First-principles data

| formula | case | method | remark | shortest interfacial Cl-Ti bond, adsorbate Cl to substrate Ti [Å] | shortest interfacial O-Ti bond, adsorbate O to substrate Ti [Å] | shortest interfacial Mo-O bond, adsorbate Mo to substrate O [Å] | largest adsorption-induced change in Mo-Cl bond length [Å] | largest adsorption-induced change in Mo-O bond length [Å] |
|---|---|---|---|---|---|---|---|---|
| MoO2Cl2 adsorbed on bare tetragonal SrTiO3(001), TiO2-ended | coverage 0.83 per nm², intact | r²SCAN+rVV10 | the real surface's reconstruction is left out; at best metastable, as a reacted form is lower in r2SCAN+rVV10 | 2.43 | 2.00 | 1.86 | 0.330 | 0.098 |